First-principles data

Co(PF3)4 adsorbed on Co/Si-terminated CoSi2(110) by RPBE//rev-vdW-DF2 (remark: the same calculation in rev-vdW-DF2 missed its lab check; some starts fell apart, so it may be short-lived) => formation energy (against Co(s), HF(g), PH3(g) and H2(g)) -4.24 eV
bare (101̄0) surface of GaN, ordered monolayer of the carboxylic acid C12H25NO2 (R-COOH → RCOO* + H*, R = 11-aminoundecyl, H* on a surface anion) by optB88-vdW on rev-vdW-DF2 geometries (remark: not checked against measurements; a small difference, which magnifies errors) => reaction energy per added molecule (on going from 2.43 to 3.04 per nm², negative if favourable) -5.1 eV, reaction energy per added molecule (on going from 3.04 to 4.06 per nm², negative if favourable) -3.6 eV
β-Si₃N₄(0001) surface with 6.0 NH₂/nm² and 6.0 NH/nm², reaction Si-N-H* + Ti(NMe2)4 → Si-N-Ti(NMe2)3* + HNMe2 (next cycle's ligand exchange; following N-H* + SiCl4 → N-SiCl3* + HCl and then N-SiCl3* + NH3 → N-SiCl2(NH2)* + HCl and then N-SiCl2(NH2)* + NH3 → N-SiCl(NH2)2* + HCl and then N-SiCl(NH2)2* + NH3 → N-Si(NH2)3* + HCl; the grafted Si is bonded to one NH of the surface), lateral cell size 1.50 nm² by rev-vdW-DF2//r²SCAN+rVV10 (remark: not checked against measurements) => adsorption energy before reaction (negative if bound) -0.62 eV, reaction energy (from the separated reactants to the separated products) -0.43 eV, reaction energy (from the separated reactants to the adsorbed products, before desorption) -0.24 eV
interstitial H in amorphous Ga-Sn oxide (Ga:Sn = 1:1), mean over sites by DD-PBE0 + transition-state theory with r²SCAN prefactors (remark: a learned potential made the glass; not checked against measurements; in r2SCAN it would probably ionise first at some sites) => log10 of the lowest-barrier hop's rate per second (charge -1, H moves among the metals, at 100 °C) -3.1, log10 of the lowest-barrier hop's rate per second (charge -1, H moves among the metals, at 250 °C) 1.4, log10 of the lowest-barrier hop's rate per second (charge -1, H moves among the metals, at 400 °C) 3.9
clean (110) surface of In₀.₅Ga₀.₅As, surface Ga atom (bonded to 3 As, and to N of the adsorbate; 0.6 Å below the adsorbate-free surface's top heavy atom) beside intact adsorbed N2H4, surface coverage 0.69 nm⁻² by PBEsol ΔSCF on r²SCAN+rVV10 geometries (remark: its lab check passed, but had no case like this; the alloy is an ordered stand-in; its calibration, in a metal, may not carry over) => core-level Ga 2p3/2 binding energy (from the vacuum level of the adsorbate-free surface, calibrated to one measured line) 1121.59 eV
6-layer WS₂ multilayer stacked AbA BcB CaC AbA CaC BcB from the bottom up, sites labeled bottom to top, uppercase for anions and lowercase for cations by r²SCAN+rVV10 (remark: not checked against measurements) => interlayer binding energy (per interface) 22.40 meV/Å²
cleavage of the Ti–O bond of Ti(OSiH₃)₂(OH)–OSiH₃, a molecular model of titanium silicate, by H₂O₂ in aqueous solution with retention of the O–O linkage, 3 added explicit waters, c(etchant) = 1 mol/L, via initial addition of the new group to the metal by r²SCAN-D4/SMD//B3LYP-D4 (remark: this method missed its lab check; includes the metal's uptake of water; the metal may hold too few waters; forms with a further bridge, which can be much lower, were left out) => Gibbs energy of the third intermediate relative to the separated reactants (with the bond whole and a new group other than water on the metal, 25 °C) -10.1 kJ/mol, Gibbs energy of the fourth intermediate relative to the separated reactants (with the bond whole and a new group other than water on the metal, 25 °C) -11.0 kJ/mol, Gibbs energy of the fifth intermediate relative to the separated reactants (with the bond whole and a new group other than water on the metal, 25 °C) -14.9 kJ/mol, Gibbs energy of the fifth transition state relative to the separated reactants (Ti-O breaks, 25 °C) 0.0 kJ/mol, Gibbs energy of the product complex relative to the separated reactants (25 °C) -10.9 kJ/mol
Ti(CH3)Cl3 adsorbed on Al-terminated γ-TiAl(110) precovered with 17.5 Al per nm², lateral cell area: 1.37 nm² by rev-vdW-DF2 => Ti-C bond length within the adsorbate 2.05 Å, C-H bond length within the adsorbate 1.10 Å, longest Ti-Cl bond length within the adsorbate 2.22 Å